Relaxed structures from a DFT study of an adlayer of N(CH3)2 on Al/Cu-terminated θ-CuAl2(101)

They can include metastable forms and reference structures, such as a clean host or a free molecule. Learned potentials proposed many of the starting structures, and made any amorphous part.

A slab (Al48C20Cu24H60N10), relaxed in rev-vdW-DF2 with the first 30 atoms held:
162
Lattice="12.0884 0 0 -3.0221 11.6434 0 0 0 25" pbc="T T F"
Al 3.979 2.763 6
Al 10.023 2.763 6
Al 0.957 6.644 6
Al 7.001 6.644 6
Al -2.065 10.525 6
Al 3.979 10.525 6
Cu 0 1.254 6.348
Cu 6.044 1.254 6.348
Cu 3.022 5.135 6.348
Cu 9.066 5.135 6.348
Cu 0 9.016 6.348
Cu 6.044 9.016 6.348
Al 0.957 3.626 6.696
Al 7.001 3.626 6.696
Al 3.979 7.507 6.696
Al 10.023 7.507 6.696
Al 0.957 11.388 6.696
Al 7.001 11.388 6.696
Al 2.065 1.235 7.896
Al 8.11 1.235 7.896
Al -0.957 5.116 7.896
Al 5.088 5.116 7.896
Al 2.065 8.997 7.896
Al 8.11 8.997 7.896
Cu 3.022 3.607 8.244
Cu 9.066 3.607 8.244
Cu 0 7.488 8.244
Cu 6.044 7.488 8.244
Cu 3.022 11.369 8.244
Cu 9.066 11.369 8.244
Al 5 2.004 8.532
Al 11.113 2.105 8.473
Al 2.052 6.011 8.482
Al 5.127 9.889 8.496
Al 8.092 6.005 8.615
Al -0.898 9.97 8.654
Al 0.963 3.539 9.717
Al 6.909 3.54 9.684
Al 7.115 11.297 9.665
Al 4.024 7.407 9.758
Al 10.058 7.572 9.761
Cu 2.964 1.973 10.135
Cu 8.998 2.11 10.11
Cu -0.116 5.969 10.117
Cu 3.09 9.768 10.087
Al 1.072 11.364 10.076
Al 6.999 0.491 10.446
Al 4.181 4.113 10.393
Cu 6.071 5.846 10.352
Al 9.85 4.449 10.473
Al 1.044 8.338 10.464
Cu 9.336 10.172 10.459
Al 7.349 7.95 10.649
Cu 5.149 1.882 11.24
Al 11.257 1.955 11.165
Al 2.084 5.852 11.173
Al 5.23 9.741 11.224
Al 1.453 0.646 11.543
Cu 9.141 0.439 11.728
Al -0.585 9.844 11.825
Cu 0.051 4.338 11.855
Cu 9.398 8.225 12.025
Cu 3.101 8.359 12.053
Al 7.555 4.952 12.174
Al 4.559 5.94 12.293
Al 7.58 10.109 12.345
Al 7.309 2.294 12.486
Al 10.061 5.762 12.693
Cu 3.814 0.223 12.783
H 2.478 3.842 12.96
H -0.092 7.188 13.04
H 3.849 11.195 13.158
N -1.285 8.891 13.371
H 10.119 2.926 13.453
N 4.408 4.499 13.483
N 4.054 7.323 13.514
H 5.979 8.144 13.531
H 10.241 0.929 13.649
N -0.754 4.65 13.729
C 3.194 3.846 13.801
H 8.039 7.802 13.792
Al 1.974 9.893 13.828
N 8.48 5.733 13.913
H 2.341 6.215 13.95
C -0.441 7.83 13.869
H -0.29 2.604 13.995
H 3.398 2.759 14.046
H 5.391 11.37 14.011
C 10.935 3.285 14.099
C 4.306 11.561 14.093
C 5.099 8.07 14.186
H -2.512 10.384 14.177
N 7.449 10.547 14.185
H 11.853 0.557 14.252
Al 2.131 1.085 14.26
N 7.002 1.34 14.31
C 10.775 0.298 14.389
H 0.487 8.2 14.356
H 4.796 9.095 14.435
H 6.112 5.207 14.472
C 3.076 6.828 14.482
C 8.18 7.011 14.546
C -1.694 9.725 14.483
H 8.628 3.767 14.623
C 5.296 4.482 14.607
H 0.665 5.99 14.604
H -0.974 7.251 14.647
Al 5.074 1.151 14.7
H 5.784 3.49 14.745
H 2.713 4.267 14.7
C 0.101 5.09 14.834
H -0.841 10.335 14.86
C 8.574 4.779 15.017
H 2.546 7.655 14.971
H 3.948 10.979 14.958
H 0.821 4.297 15.075
H 5.38 7.563 15.129
H 10.612 3.223 15.157
H 7.27 6.919 15.161
H 8.995 7.321 15.226
H 8.846 1.742 15.301
H 3.551 6.215 15.269
H 6.94 8.853 15.345
H -2.052 9.117 15.335
H 10.496 0.631 15.401
C 7.77 1.722 15.518
C 7.271 9.882 15.458
H 4.784 4.711 15.569
H 9.458 4.979 15.649
H 7.69 4.856 15.676
H -0.49 5.274 15.758
N 2.138 9.603 15.755
H 7.466 2.7 15.89
N 1.589 1.433 15.989
H 8.187 9.856 16.084
H 6.504 10.408 16.067
H 0.058 9.288 16.151
H 4.25 9.79 16.155
H 7.593 0.988 16.324
H 2.583 3.285 16.313
H -2.426 11.223 16.279
N 4.883 1.497 16.505
C 1.045 9.029 16.54
H 1.107 7.917 16.593
C 3.323 9.406 16.591
H 0.615 11.449 16.725
C 0.812 0.515 16.802
C 1.833 2.633 16.772
H 5.863 3.36 16.839
H 3.499 8.331 16.814
H 0.9 3.214 16.929
H -0.16 0.958 17.108
C 4.227 0.498 17.331
C 5.426 2.517 17.382
H 1.086 9.388 17.585
H 3.189 9.91 17.569
H 1.354 0.258 17.735
H 2.205 2.374 17.781
H 1.941 11.551 17.916
H 4.631 2.929 18.037
H 3.551 0.968 18.068
H 6.212 2.112 18.058

A slab (Al48C20Cu24H60N10), relaxed in rev-vdW-DF2 with the first 30 atoms held:
162
Lattice="12.0884 0 0 -3.0221 11.6434 0 0 0 25" pbc="T T F"
Al 3.979 2.763 6
Al 10.023 2.763 6
Al 0.957 6.644 6
Al 7.001 6.644 6
Al -2.065 10.525 6
Al 3.979 10.525 6
Cu 0 1.254 6.348
Cu 6.044 1.254 6.348
Cu 3.022 5.135 6.348
Cu 9.066 5.135 6.348
Cu 0 9.016 6.348
Cu 6.044 9.016 6.348
Al 0.957 3.626 6.696
Al 7.001 3.626 6.696
Al 3.979 7.507 6.696
Al 10.023 7.507 6.696
Al 0.957 11.388 6.696
Al 7.001 11.388 6.696
Al 2.065 1.235 7.896
Al 8.11 1.235 7.896
Al -0.957 5.116 7.896
Al 5.088 5.116 7.896
Al 2.065 8.997 7.896
Al 8.11 8.997 7.896
Cu 3.022 3.607 8.244
Cu 9.066 3.607 8.244
Cu 0 7.488 8.244
Cu 6.044 7.488 8.244
Cu 3.022 11.369 8.244
Cu 9.066 11.369 8.244
Al 5.021 2.079 8.541
Al -1.069 9.841 8.5
Al 8.063 5.938 8.575
Al 2.11 5.983 8.561
Al 5.104 9.865 8.597
Al 11.065 2.09 8.654
Al 3.993 7.494 9.646
Al 10.01 7.443 9.668
Al 0.935 11.291 9.66
Al 7 3.511 9.787
Al 0.983 3.611 9.82
Al 6.993 11.434 9.794
Cu 0.101 6.002 10.029
Cu 6.115 5.811 10.186
Cu 2.99 9.771 10.177
Cu 8.881 9.815 10.254
Al 7.169 0.384 10.385
Al 1.015 0.457 10.442
Cu 3.032 2.077 10.415
Al 10.09 4.415 10.376
Al 4.055 4.466 10.433
Cu 9.106 2.01 10.616
Al 7.028 8.06 10.595
Al 1.106 8.226 10.565
Al -1 9.57 11.304
Al 5.17 1.845 11.507
Al 8.255 5.794 11.624
Al 4.971 9.515 11.562
Al 11.35 2.15 11.688
Cu 3.214 0.041 11.942
Cu -0.134 4.68 11.914
Al 2.156 5.876 11.925
Cu 4.59 6.72 11.889
Cu 9.218 8.045 11.982
Al 7.592 2.881 12.331
Al 1.81 3.051 12.347
Al 7.461 10.32 12.295
Cu 2.802 8.356 12.376
H 2.879 11.482 12.75
H 4.446 3.742 13.031
H 1.197 0.094 13.063
Al -1.161 6.609 13.092
Cu 9.408 1.353 13.227
N 7.846 4.618 13.228
H 7.527 0.112 13.352
N 6.242 1.861 13.369
N 0.507 2.061 13.369
H 6.069 5.771 13.414
C 6.475 0.409 13.505
N 2.516 4.494 13.484
H 6.604 8.022 13.463
H 9.77 3.804 13.641
H 11.625 0.251 13.717
C 0.559 0.663 13.751
C 3.882 4.181 13.866
N 0.483 11.025 13.876
C 6.959 5.497 14.003
H -1.481 10.1 13.971
C 8.97 4.362 14.148
Al 1.929 9.744 14.123
N 7.683 9.708 14.076
H 4.28 1.289 14.225
H 4.412 5.1 14.166
H 7.517 6.415 14.228
Al 4.047 7.684 14.229
H -0.28 3.808 14.255
C 6.719 8.68 14.337
H -0.167 9.017 14.327
H 0.905 5.454 14.436
H 6.198 0.098 14.529
C -0.045 2.77 14.528
H 9.386 5.312 14.51
C -0.496 10.074 14.456
H 5.693 9.104 14.551
C 3.545 0.623 14.671
H 2.593 1.167 14.654
C 6.251 2.443 14.736
H 3.882 3.48 14.719
H 6.013 3.501 14.705
C 1.908 5.091 14.674
H 9.486 8.335 14.657
H 0.905 0.544 14.787
H 11.127 2.262 14.833
H 8.607 3.79 15.009
H 6.662 5.07 14.974
H 2.502 5.968 14.998
N -1.246 6.758 14.977
H 5.276 10.861 14.962
N 9.17 1.139 15.154
H 7.25 2.301 15.173
H 6.98 8.073 15.218
C 8.164 10.302 15.328
H 5.522 1.954 15.4
H 0.658 2.747 15.381
H 9.258 10.301 15.39
H 1.882 4.399 15.535
C 9.866 7.705 15.473
H -0.612 10.238 15.54
H 7.815 11.336 15.463
H 3.789 0.433 15.73
H 1.279 7.611 15.705
C 5.465 11.636 15.712
H -0.294 5.03 15.807
H 8.987 7.184 15.923
N 4.493 7.284 15.97
N 2.053 9.565 15.967
H 9.956 2.926 16.067
H 4.398 5.157 16.082
C -0.927 5.874 16.086
H 7.515 0.279 16.171
H 7.803 9.707 16.182
C 9.486 1.968 16.309
H -1.809 8.349 16.276
H 10.232 5.447 16.526
C 1.471 8.345 16.502
H 4.598 9.344 16.456
H 6.042 11.169 16.536
C 4.651 6.031 16.686
H 2.616 11.481 16.684
H 8.572 2.201 16.906
H -0.423 6.416 16.911
C 4.821 8.364 16.889
H 10.168 1.436 17.012
H 5.694 5.901 17.048
H 0.491 8.549 16.987
C 2.169 10.539 17.032
H 5.892 8.343 17.184
H 2.119 7.866 17.264
H 1.183 10.781 17.491
H 4 6.009 17.586
H 4.233 8.274 17.823
H 2.808 10.163 17.857
